Calculated properties

Compound  Space group  Case  Theory  Remark  Result
breaking of the Ge-Si bond in a cluster model of SiGe, Ge(SiH3)(OH)2-SiH3, on reaction with OH⁻ in the aqueous phase  -  extra explicit waters: 6, etchant: 1 M, mechanism: associative  r2SCAN-D4/SMD//B3LYP-D4  this method missed its lab check; ωB97M-V's barriers for Ge and SiGe are far above those from measured etch rates  Gibbs energy barrier at 25 °C (largest rise from the reactants or any minimum reached first) 78.0 kJ/mol; log10 of the Eyring rate per bond in s⁻¹ (25 °C, 1 mol/L of etchant) -0.9
gaseous Hf(OSiH2OSiH2OSiH2(cyclo[CHCHCHCHCH]))CpCl2  -  -  ωB97X-D3(BJ)  -  dipole moment 3.41 D
tetragonal SrTiO3  I4/mcm  Cr on Ti's site, charge 0, spin 1, about C1 symmetry, nucleus: O with 1 Cr at 1.81 Å, 1 Ti at 2.12 Å and 2 Sr at 2.63 to 2.67 Å, 1.81 Å from the atom with the most spin  DD-PBE0 on HSE06 geometries  some of the distortion may be the host's own; the sign means little, as η is near 1  quadrupole coupling eQVzz/h of ¹⁷O 3.20 MHz
a Si dangling bond (backed by three N) with added Br near the interface of Si3N4 on the polar faces of GaN  -  1.0 Å into the amorphous Si3N4 from interface 2, the N face, (000-1), of GaN against Si3N4  DFT (r2SCAN)  one site in one model; a lower structure may be missing; the defect moves or rebonds away from this site; the same calculation in HSE06 missed its lab check  transition level above valence band of GaN (+1/0) 1.26 eV
non-polar orthorhombic (Pbcn) HfO2 with N on 1.56% of the anion sites and F on 1.56% of the anion sites  -  fully relaxed Hf32O62NF supercell  DFT (LDA)  not checked against measurements  energy relative to the polar Pca21 phase 131.6 meV per formula unit
amorphous 1:3:2 indium-gallium-zinc oxide  -  O atom (bonded to 1 Ga and 2 Zn; to 1 In, 1 Ga and 2 Zn without the defect; 1.90 Å from the defect) at an O vacancy with one H 3.9 Å away (charge -1; as H on metal; the missing O was bonded to 2 Ga and 1 Zn; the metals nearest to the vacant site are Zn at 1.2 Å, Ga at 1.8 Å, Ga at 2.2 Å, Zn at 3.1 Å and Zn at 3.6 Å)  DFT (r2SCAN)  not checked against measurements; a learned potential made the glass; metals trap two of the electrons, and in HSE06 such forms are almost never as stable as charge +1; includes a lasting rearrangement of the glass; without the cell's charged background, about 0.2 eV higher per unit of positive charge; with the core hole its sign may differ  initial-state O 1s binding-energy shift (relative to its element's mean in the defect-free film) -0.23 eV; initial-state O 1s binding-energy shift (relative to the same atom without the defect) 0.01 eV
clean AlAs(001)-c(4×4)β  -  reaction Al(CH3)3(g) → Al(CH3)2* + CH3* (dissociative adsorption) at the two atoms of one dimer (bare As and bare As), site on the central dimer of its block, 1.28 nm² cell  r2SCAN+rVV10  -  zero-point correction to the activation barrier (from the adsorbed state) 0.02 eV; zero-point correction to the transition-state energy (relative to the separated reactants) 0.04 eV; zero-point correction to the adsorption energy before reaction 0.02 eV; zero-point correction to the reaction energy (from the separated reactants to the product) 0.07 eV
hydroxylated monoclinic ZrO2(-111), with 4.5 bridging OH per nm²  -  Si atom (bonded to 2 H and 2 N, and to O of the surface) of intact adsorbed SiH2(NEt2)2, coverage 0.75 per nm²  r2SCAN ΔSCF on r2SCAN+rVV10 geometries  its lab check passed, but had no case like this; a bond of the surface opens  core-level Si 2p3/2 binding energy (from the vacuum level of the adsorbate-free surface, calibrated to one measured line) 105.72 eV
cubic Sc2O3  Ia-3  F migration by the vacancy mechanism, path: the lowest for long-range travel, on O's site, paired with a vacancy of O, charge +1  DFT-PBEsol  a rival form or path lies close; not checked against measurements  lowest principal value of the saddle's elastic dipole less the ground state's orientation average (positive if it expands the crystal) -2.6 eV; middle principal value of the saddle's elastic dipole less the ground state's orientation average (positive if it expands the crystal) 1.7 eV; highest principal value of the saddle's elastic dipole less the ground state's orientation average (positive if it expands the crystal) 8.1 eV
amorphous Ga-Zn oxide (Ga:Zn = 1:5)  -  O atom (bonded to 4 Zn; 2.58 Å from the defect) at interstitial H (charge -1; as a hydroxyl; nearest metals Zn at 2.4 Å, Zn at 2.5 Å, Zn at 2.6 Å, Zn at 2.6 Å and Zn at 2.8 Å)  DFT (r2SCAN)  not checked against measurements; a learned potential made the glass; it may ionize in a larger cell; metals trap two of the electrons, and in HSE06 such forms are almost never as stable as charge +1; includes a lasting rearrangement of the glass; without the cell's charged background, about 0.2 eV higher per unit of positive charge; with the core hole its sign may differ  initial-state O 1s binding-energy shift (relative to its element's mean in the defect-free film) 0.47 eV; initial-state O 1s binding-energy shift (relative to the same atom without the defect) 0.40 eV
the reactant complex of the gas-phase protolysis MoOCl4 + PH3 → MoO(PH2)Cl3 + HCl  -  singlet  ωB97X-D3(BJ)  -  Mo-Cl distance (bond that the reaction breaks) 2.29 Å; Mo-Cl Mayer bond order (bond that the reaction breaks) 1.06; H-P distance (bond that the reaction breaks) 1.41 Å; H-P Mayer bond order (bond that the reaction breaks) 0.96; Mo-P distance (bond that the reaction forms) 2.78 Å; Mo-P Mayer bond order (bond that the reaction forms) 0.47
hafnium interstitial in amorphous Hf41Si11N48  -  largest-void insertion with ionic relaxation, mean of the per-site values  RPBE on r2SCAN geometries  the same calculation in r2SCAN missed its lab check; a learned potential made the glass; some hops don't start from their lowest state; single hops understate the barrier to diffusion  barrier of the easiest single hop 1.10 eV; solution energy at the easiest hop's saddle (against bulk Hf) 1.47 eV
single F atom adsorbed on W(211)  -  -  DFT-PBEsol  -  distance to the nearest W atom (at its lowest site) 2.08 Å; height above the clean surface's outermost atom (at its lowest site) 1.63 Å; Bader charge (at its lowest site) -0.70 e; magnitude of its Hirshfeld spin moment (at its lowest site) 0.00 μB
*HCOOH → *COOH + *H on PF3*-precovered Ir(111), 2.9 PF3* nm⁻²  -  in-plane cell area 1.03 nm²  RPBE//rev-vdW-DF2  any barrier to entering the layer is left out  energy of the transition state relative to the gas-phase reactant 0.77 eV
(001)-oriented polar orthorhombic HfO2 (space group Pca2_1) between short-circuited oxygen-terminated RuO2(100) electrodes  -  8 cation planes thick, rutile RuO2 strained to fit the film, abrupt single-domain model, polarization counted from cubic fluorite, polarized from bottom to top, with one O moved from the film's outermost layer into the electrode at the bottom interface, one per 79 Å², neutral cell, planes counted from the interface that the polarization points away from  r2SCAN+rVV10  not checked against measurements; an electrode reconstructed  defect-induced band shift relative to the Fermi level in cation plane 1 -0.13 eV; defect-induced band shift relative to the Fermi level in cation plane 2 -0.21 eV; defect-induced band shift relative to the Fermi level in cation plane 3 -0.40 eV; defect-induced band shift relative to the Fermi level in cation plane 4 -0.33 eV; defect-induced band shift relative to the Fermi level in cation plane 5 -0.27 eV; defect-induced band shift relative to the Fermi level in cation plane 6 -0.20 eV
amorphous 1:4:1 indium-gallium-zinc oxide  -  O atom (bonded to 2 Ga and 1 Zn at 1.81 to 2.01 Å), non-defective cell, melt-quench realization 3  DFT (r2SCAN)  such values missed their lab check; a learned potential made the glass  quadrupole coupling C_Q of ¹⁷O 5.10 MHz; field-gradient asymmetry η 0.73
wurtzite GaN  P6_3mc  N-site vacancy neighboring a Zn dopant on a Ga site, M_tot = 0 μ_B at q = +2, M_tot = 1 μ_B at q = +1  DFT (r2SCAN)  one charge is never the lowest (negative U); such energies were too low in their lab check  vertical emission energy if radiative (electron capture at charge +2) 1.08 eV; vertical photoionization energy (hole release from charge +2) 1.29 eV
amorphous SiC:H dielectric whose H atomic fraction is 42% (represented by Si40C44H60)  -  reaction Si-CH3 + H2S → Si-SH + CH4 of one molecule with one Si-CH3 bond, at one 1.89 Å bond picked for a low product, with the attacked Si bonded to 4 C, and the leaving C to 3 H and 1 Si at angles of 104°, 109° and 122° to the bond, at the transition state  r2SCAN+rVV10  the glass is a bond-switching model; the highest of 2 saddles  imaginary wavenumber with the rest of the glass held still 724 cm-1; distance from the attacked Si to the leaving C 2.32 Å; distance from the attacked Si to the molecule's S 4.99 Å; distance from the molecule's S to the transferred H 1.87 Å; distance from the leaving C to the transferred H 1.29 Å
tetragonal (P42/nmc) HfO2 with Mg on 6.25% of the cation sites and compensating vacancies on 3.12% of the O sites  -  clamped to the polar phase's (111) plane at +2% biaxial strain, in its own lowest orientation, one quasi-random Hf30Mg2O62 cell  HSE06 on r2SCAN+rVV10 geometries  not checked against measurements; the tetragonal cell is distorted, and is tetragonal only on average  highest filled level relative to the polar Pca21 film's (aligned at the anions) -0.03 eV; lowest empty level relative to the polar Pca21 film's (aligned at the anions) 0.28 eV
hydrogen-passivated Si(100)-2×1 surface with one H bonded to each dimer Si atom  -  reaction Si-H* + AlMeCl2 → Si-AlCl2* + CH4 (ligand exchange on a hydrogen-ended surface), in-plane supercell area of 1.18 nm²  HSE06-D3(BJ)//r2SCAN+rVV10 with a CCSD(T) cluster correction  not checked against measurements  activation barrier (from the adsorbed state) 1.61 eV; transition-state energy (relative to the separated reactants) 0.90 eV; reverse barrier (from the adsorbed products) 1.74 eV; overall barrier (largest rise from any state to a later one, desorption included) 1.61 eV
SiH3* on Si-terminated Mo3Si(110) precovered by PF3* at 3.7 nm⁻²  -  in-plane cell area 1.35 nm²  RPBE//rev-vdW-DF2  the same calculation in rev-vdW-DF2 missed its lab check on clean surfaces  formation energy (against SiH4(g) and H2(g)) -0.03 eV; change in adsorption energy from the clean surface (positive if weaker) 0.65 eV
S adsorbed on Ti(0001)  -  lowest-energy site at a coverage of 1.9 S/nm²  rev-vdW-DF2  magnetic, but relaxed without spin  vibrational frequency of S in the fixed host (lowest of three modes) 112 cm⁻¹; vibrational frequency of S in the fixed host (middle of three modes) 236 cm⁻¹; vibrational frequency of S in the fixed host (highest of three modes) 295 cm⁻¹
gaseous ScCl2(NEt2)⁻  -  doublet, anion of: dichloro(diethylamido)scandium  ωB97X-D3(BJ)  -  Hirshfeld charge on the Sc atom 0.21 e; Hirshfeld charge on each Cl atom -0.40 e; Hirshfeld charge on the diethylamido ligand -0.40 e; Hirshfeld spin population on the Sc atom 0.91; Hirshfeld spin population on each Cl atom 0.02; Hirshfeld spin population on the diethylamido ligand 0.05
single Ti adatom at a type-A step edge (square microfacet) of Mg(0001)  -  -  RPBE  the same calculation in r2SCAN+rVV10 missed its lab check on metal adatoms; the adatom is metastable, as it's lower once it enters or rearranges the surface  adsorption energy at the step's foot, from the free atom (negative if bound) -2.769 eV
amorphous In-Ga oxide (In:Ga = 1:5)  -  O atom (bonded to 4 Ga; 2.60 Å from the defect) at an O vacancy holding two H (charge 0; as two H on metals; the missing O was bonded to 3 Ga; nearest metals Ga at 1.9 Å, Ga at 1.9 Å, Ga at 2.1 Å, Ga at 3.1 Å and Ga at 3.6 Å)  DFT (r2SCAN)  such values missed their lab check; a learned potential made the glass  quadrupole coupling C_Q of ¹⁷O -4.54 MHz; field-gradient asymmetry η 0.74
interstitial C near the interface of nitrided SiO2 on 4H-SiC(11-20)  -  0.9 Å into the 4H-SiC from interface 2, bonded to 1 O at charge +2, bonded to 1 N + 3 Si at charge -2  hybrid DFT (HSE06)  one site in one model  net spin moment (charge state -2) 0.00 μB; length of the C atom's shortest bond, to N (charge state -2) 1.496 Å; intrinsic atomic orbital (IAO) charge of the C atom (charge state -2) -0.74 e
initially clean Ag(111) after adsorption of 3.5 S atoms per nm²  -  surface area of 0.86 nm² per cell  r2SCAN+rVV10  -  mean Bader charge before the modification (surface Ag bonded to 1 S of the added atoms) -0.02 e; mean Bader charge after the modification (surface Ag bonded to 1 S of the added atoms) 0.13 e; mean length of the intact back bonds to Ag before the modification (surface Ag bonded to 1 S of the added atoms) 2.881 Å; mean length of the intact back bonds to Ag after the modification (surface Ag bonded to 1 S of the added atoms) 2.884 Å
o-HfO2  Pca2_1  N dopant on an O site, 4-fold Hf-coordinated O site, mean distance 2.18 Å, total magnetic moment 0 μB for q = +7 and 1 μB for q = +6  DFT (r2SCAN)  it has rearranged away from the named sites; one charge is never the lowest (negative U); an unsure charge correction; one vibration describes it poorly; a lower structure may be missing; such values missed their lab check  effective phonon energy (charge +7, along the +7/+6 configuration coordinate) 47 meV; effective phonon energy (charge +6, along the +7/+6 configuration coordinate) 23 meV
Si–O bond cleavage in the silicon oxynitride cluster model Si(OH)3-OSi(NH2)3 by F⁻ in aqueous solution  -  extra explicit waters: 3, etchant: 1 M, mechanism: associative  ωB97M-V/C-PCM//B3LYP-D4  this method missed its lab check  Gibbs energy barrier at 25 °C (largest rise from the reactants or any minimum reached first) 58.5 kJ/mol; log10 of the Eyring rate per bond in s⁻¹ (25 °C, 1 mol/L of etchant) 2.6
gas-phase dissociative ionization e⁻ + Mo(CO)5(NMe3) → Mo(CO)4(NMe3) + CO⁺ + 2 e⁻  -  -  PBE0-D3(BJ)//ωB97X-D3(BJ)  not checked against measurements  thermochemical threshold energy at 0 K 15.55 eV
beta-Ga2O3  -  S dopant on an O site neighboring a Li dopant on a Ga site, ground-state configuration in each charge state  DFT (r2SCAN)  not checked against measurements  lowest principal value of the elastic dipole (positive if it expands the crystal) (charge -2, Fermi level at the valence band top) 10.1 eV; middle principal value of the elastic dipole (positive if it expands the crystal) (charge -2, Fermi level at the valence band top) 12.7 eV; highest principal value of the elastic dipole (positive if it expands the crystal) (charge -2, Fermi level at the valence band top) 16.4 eV
N-decorated O vacancy near the interface of amorphous SiO2 on amorphous InGaZnO4 (interface model 2)  -  z = 1.3 Å into amorphous InGaZnO4, with z = 0 at interface 2  HISS  one site in one model; a metastable level in HSE06; includes a wider rearrangement of the stack; an unsure charge correction; the same calculation in HSE06 missed its lab check  transition level above valence band of amorphous InGaZnO4 (+5/+4) 2.23 eV